We ran LDA (VWN) on a free-standing 2D crystal of PtSe2 and found that its electron effective mass m* is 0.28 m_0.
When tetragonal Al2Ga3N5 (#119) is calculated with r2SCAN meta-GGA, the electron effective mass m* is 0.24 m_0.
We ran RPBE on orthorhombic Mg3O4Zn (#44) and found that its electron effective mass m* is 0.32 m_0.
We ran r2SCAN meta-GGA on orthorhombic Ag2GePbTe4 (#40) and found that its electron effective mass m* is 0.73 m_0.
When a free-standing 2D crystal of O8Sn3V2 (+3.6% equibiaxial in-plane strain) is calculated with revPBE, the electron effective mass m* is 1.32 m_0.
When rhombohedral Mg2S4SeZn3 (#160) is calculated with GGA-PBEsol, the electron effective mass m* is 0.18 m_0.
We ran GGA-PBEsol on trigonal Bi3O6Sc (#156) and found that its electron effective mass m* is 0.62 m_0.
We ran GGA-PBEsol on monoclinic Al2GaInO6 (#8) (+1.5% [001]/[010] shear strain) and found that its electron effective mass m* is 0.29 m_0.
When MgSn5O6 (P4mm) (-1.5% biaxial strain in the (001) plane) is calculated with PBE+D3(BJ) (remark: doubtful: the gap is so narrow that the bands may be inverted), the electron effective mass m* is 0.35 m_0.
When AlB7N8 (Imm2) (at 4 GPa) is calculated with DFT-LDA, the electron effective mass m* is 0.98 m_0.
We ran optB88-vdW on trigonal Hf2O6Zr (#164) and found that its electron effective mass m* is 0.97 m_0.
We ran GGA-PBEsol on trigonal AlGaN2 (#156) (+1.5% (0001) biaxial strain) and found that its electron effective mass m* is 0.23 m_0.
We ran GGA-PBEsol on trigonal SeTeZn2 (#156) and found that its electron effective mass m* is 0.09 m_0.
We ran revPBE on tetragonal ClIInNa (#123) and found that its electron effective mass m* is 0.28 m_0.
We ran r2SCAN meta-GGA on tetragonal HfO6Sr2Zr (#123) and found that its electron effective mass m* is 0.53 m_0.
We ran PBE+D3 on orthorhombic SSeTe2Zn4 (#38) (P = 6 GPa) and found that its electron effective mass m* is 0.14 m_0.